{"compound": "Si3N4 on (001)-oriented Si", "system": "Si atom (bonded to 4 N at 1.71 to 1.81 Å; 2.4 Å from the defect's centre; 1.6 Å into the amorphous Si3N4 from the interface) at interstitial H (charge +1; 1.5 Å into the amorphous Si3N4 from the interface) in a stack", "method": "HSE06", "remark": "one small model of the interface", "ground-state IAO charge of Si [e]": 1.47}
{"compound": "(OH + H)/AlN(10-10) (one Al-OH bond per top Al, one N-H bond per top N)", "system": "surface O atom (bonded to Al, and to Hf of the adsorbate; level with the adsorbate-free surface's top heavy atom) beside the adsorbed product of the step O-H* + HfCl4 → O-HfCl3* + HCl, surface coverage 1.08 nm⁻²", "method": "r2SCAN+rVV10", "remark": "the surface is metastable, as it has a lower form; the product may have lower forms", "d(O–Al) [angstrom]": 1.73, "d(O–Hf_ads) [angstrom]": 1.89}
{"compound": "polar orthorhombic (Pca21) Hf0.5Zr0.5O2", "system": "(101) film at -2% biaxial strain, one quasi-random Hf16Zr16O64 cell", "method": "LDA", "remark": "not checked against measurements", "a-axis lattice constant [angstrom]": 5.198, "unit-cell edge b [angstrom]": 4.897, "c [angstrom]": 5.005}
{"compound": "GeSi3", "space_group": "P-4m2, #115", "system": "interstitial Ta atom (Ta_i), chemically ordered alloy, elemental reservoirs (Δμ_i = 0 for all species)", "method": "r2SCAN with HSE06 band edges", "remark": "a lower state may be missing; not checked against measurements", "E_form (E_F at midgap) [eV]": 3.10, "ground-state defect charge for E_F − E_V = E_g/2 [e]": 1}